First-principles data

transition-state theory on ωB97M(2)//PBE0-D3(BJ) run on gas-phase reaction TeH(NEt2) → TeH(NHEt) + C2H4 (remark: not checked against measurements) finished: log10 of the high-pressure-limit rate constant in s⁻¹ at 200 °C = -16.4, log10 of the high-pressure-limit rate constant in s⁻¹ at 300 °C = -11.1, log10 of the high-pressure-limit rate constant in s⁻¹ at 400 °C = -7.4
CCSD(T)//PBE0-D3(BJ) run on gas-phase reaction Rh(C5Me5)(CO)2 + H2 → RhH(CO)2 + C5Me5H (remark: not checked against measurements) finished: reaction enthalpy ΔHr at T = 298 K = 197.2 kJ/mol